Simulation summary

When neutral hydrogen in an interstitial position in ScAl3C3 (scandium aluminum carbide) (P63/mmc, #194) (56-atom supercell, referenced to the pure elements) is calculated with PBE, the defect formation energy is 0.58 eV.
When a neutral vacant tellurium site (3-fold site) in a sheet of GeSb2Se2Te2 (28-atom supercell, referenced to the pure elements) is calculated with revTPSS (remark: doubtful: it includes the strain energy of another functional's geometry), the defect formation energy is 1.32 eV.
When a neutral vacant oxygen site in KO3Br (R3m, #160) (45-atom supercell, referenced to the pure elements) is calculated with r²SCAN+D4 (remark: doubtful: it includes the strain energy of another functional's geometry), the defect formation energy is 0.91 eV.
When a neutral vacant lead site (next to 2 S and 4 Se) in Pb3S2Se (I4/mmm, #139) (30-atom supercell, referenced to the pure elements) is calculated with PBEsol, the defect formation energy is 2.16 eV.
We ran MACE-MPA-0 (machine-learned potential) on neutral hydrogen in an interstitial position in Ga2PSb (R3m, #160) (28-atom supercell, referenced to the pure elements) and found that its defect formation energy is 0.72 eV.
When a neutral Se-on-Sn antisite in TiSnS3Se (P3m1) (24-atom cell, from the pure elements) is calculated with PBE+D3(BJ), the defect formation energy is 1.55 eV.
We ran PW91 on a neutral Ag vacancy in AgCuIn2Se4 (I-4) (32-atom cell, from the pure elements) (remark: doubtful: it includes the strain energy of another functional's geometry) and found that its defect formation energy is 0.42 eV.
We ran MACE-MPA-0 (machine-learned potential) on a neutral Se vacancy (site 3 of 4) in NbWMo2Se8 (P-6m2) (36-atom cell, from the pure elements) (remark: doubtful: it includes the strain energy of another functional's geometry) and found that its defect formation energy is 2.42 eV.
We ran LDA on a neutral Al vacancy in GaAlP2 (I-42d) (32-atom cell, from the pure elements) (remark: doubtful: it includes the strain energy of another functional's geometry) and found that its defect formation energy is 4.92 eV.
We ran LDA on a neutral vacant arsenic site in Ga3PAsSb (Imm2, #44) (30-atom supercell, referenced to the pure elements) (remark: doubtful: it includes the strain energy of another functional's geometry) and found that its defect formation energy is 3.33 eV.
We ran PBE+D3(BJ) on a neutral Br vacancy in Hf2N2ClBr (R3m) (24-atom cell, from the pure elements) and found that its defect formation energy is 3.61 eV.
We ran LDA on a neutral Hf-on-Ti antisite (site 1 of 2) in HfZrTi4N6 (C2/m) (24-atom cell, from the pure elements) (remark: doubtful: it includes the strain energy of another functional's geometry) and found that its defect formation energy is -0.34 eV.
We ran rev-vdW-DF2 on a neutral sulfur-on-selenium antisite defect (site 1 of 2) in Ge4SSe2Te (Pm, #6) (32-atom supercell, referenced to the pure elements) and found that its defect formation energy is -0.21 eV.
When a neutral N vacancy in In2NS (R-3m) (28-atom cell, from the pure elements) is calculated with PBEsol (remark: doubtful: it includes the strain energy of another functional's geometry), the defect formation energy is -0.32 eV.
When a neutral vacant silicon site in 2H-silicon carbide (P63mc, #186) (Si-rich case, periodic cell with 36 atoms) is calculated with LDA (remark: doubtful: it includes the strain energy of another functional's geometry), the defect formation energy is 8.05 eV.
When a neutral platinum-on-hafnium antisite defect in Hf2PtNiGe2 (hafnium platinum nickel germanide) (P-4m2, #115) (24-atom supercell, referenced to the pure elements) is calculated with r2SCAN, the defect formation energy is 4.32 eV.
When a neutral vacant hydrogen site (10-fold site) in HfVH4 (hafnium vanadium hydride) (R-3m, #166) (24-atom supercell, referenced to the pure elements) is calculated with PBE, the defect formation energy is 0.57 eV.
We ran AM05 on a neutral Ba vacancy in BaPbSO6 (F-43m) (36-atom cell, from the pure elements) (remark: doubtful: it includes the strain energy of another functional's geometry) and found that its defect formation energy is 6.75 eV.
We ran PBEsol on a neutral vacant selenium site (next to 1 Al and 3 Ni) in LiAlNi4Se8 (lithium aluminum nickel selenide) (I-4m2, #119) (28-atom supercell, referenced to the pure elements) and found that its defect formation energy is 1.46 eV.
We ran LDA on a neutral vacant phosphorus site (next to 2 Al and 2 Ga) in Ga4AlP5 (gallium aluminum phosphide) (Imm2, #44) (30-atom supercell, referenced to the pure elements) (remark: doubtful: it includes the strain energy of another functional's geometry) and found that its defect formation energy is 4.19 eV.
We ran PBE on a neutral vacant aluminum site (site 2 of 6) in Al6N5P (Cm, #8) (36-atom supercell, referenced to the pure elements) and found that its defect formation energy is 1.91 eV.
When a neutral indium-on-lutetium antisite defect in a sheet of InLuAsCl (36-atom supercell, referenced to the pure elements) is calculated with WC (remark: doubtful: it includes the strain energy of another functional's geometry), the defect formation energy is 3.25 eV.
We ran PBEsol on a neutral native silicon interstitial in Sn2Ge3Si3 (Pm, #6) (32-atom supercell, referenced to the pure elements) (remark: doubtful: it includes the strain energy of another functional's geometry) and found that its defect formation energy is 2.44 eV.
We ran rev-vdW-DF2 on a neutral vacant hafnium site (next to 6 S) in ZrHf2S3Se3 (P3m1, #156) (36-atom supercell, referenced to the pure elements) and found that its defect formation energy is 8.64 eV.